First-principles data

With DFT-PBEsol, we obtain for CsRbPb2I6 (P4/mmm) a lowest optical phonon at the zone centre (negative if imaginary) of -30.28 cm⁻¹.
Calculations on Cs2Ge2Cl3Br3 (Cm) (at 1 GPa) with DFT-PBE yield a mean electron effective mass of 0.16 electron masses.
Calculations on Mo4S3Te5 (Cm) (-3.6% uniaxial strain along [010]) with rVV10 yield a calculated smallest direct gap of 0.763 eV.
With DFT-r2SCAN, we obtain for Mg3ZnO4 (Pm-3m) a calculated band gap of 3.02 eV.
With DFT-PBE, we obtain for CuAu-ordered InGaSb2 (P-4m2) a shear modulus (Hill average) of 22.78 GPa, a Young's modulus (Hill average) of 57.47 GPa, an elastic constant C11 of 72.95 GPa, an elastic constant C12 of 17.38 GPa, an elastic constant C13 of 29.46 GPa and an elastic constant C33 of 62.47 GPa.
Calculations on Hf3GeO8 (C2/m) with DFT-PBEsol yield a density of 8.799 g/cm³, a mean distance to the nearest neighbour of 1.973 Å, a lattice constant a of 9.362 Å, a lattice constant b of 6.274 Å, a lattice constant c of 4.730 Å and a β of the conventional cell of 90.21 °.
Calculations on Zn3PAs (Cmme) with DFT-HSE06 yield a calculated band gap of 0.00 eV.
With LAK, we obtain for SrPbF4 (P4/nmm) (on the lattice of BaPbF4) (remark: doubtful) a hole mass (harmonic mean over directions) of 3.795 m_e.